First-principles data

[DFT-r2SCAN] cubic Ru2ZnGe in #225: net magnetization = 0.084 T, spin polarization ratio at the Fermi level = -16 %
[DFT-r2SCAN] tetragonal MnPd6Al in #123: net magnetization = 0.45 T, spin polarization ratio at the Fermi level = -14 %
[DFT-r2SCAN] hexagonal K3EuSi2O7 in #194: net magnetization = 0.33 T
[DFT-r2SCAN] SrOs2F11 in I4/mcm: net magnetization = 0.27 T
[DFT-r2SCAN] hexagonal Co5CuGe3 in #193: net magnetization = 0.12 T, spin polarization ratio at the Fermi level = 3 %
[DFT-r2SCAN] rhombohedral Y3Co8Ga in #160: net magnetization = 0.71 T, spin polarization ratio at the Fermi level = -43 %
[DFT-r2SCAN] Zr3CoNiRhAl3 in P-6: net magnetization = 0.050 T, spin polarization ratio at the Fermi level = 12 %
[DFT-r2SCAN] cubic MgFeRh2 in #225: net magnetization = 0.92 T, spin polarization ratio at the Fermi level = -3 %